Computed values

YIr3P (I4mm) | the Boltzmann equation for a metal (r²SCAN, scaled by Ziman's formula, with PBEsol's spin-orbit correction) | electrical resistivity due to phonon scattering at 77 K in the Ziman approximation, using r2SCAN with any correction for spin-orbit interaction: 7.42 μΩ-cm
Zr10RhSb5 (I422) | the Boltzmann equation for a metal (r²SCAN, scaled by Ziman's formula, with PBEsol's spin-orbit correction) | electrical resistivity due to phonon scattering at 77 K in the Ziman approximation, using r2SCAN with any correction for spin-orbit interaction: 23.26 μΩ-cm
Ti7TaC8 (Fm-3m) | the Boltzmann equation for a metal (r²SCAN, scaled by Ziman's formula, with PBEsol's spin-orbit correction) | electrical resistivity due to phonon scattering at 77 K in the Ziman approximation, using r2SCAN with any correction for spin-orbit interaction: 0.68 μΩ-cm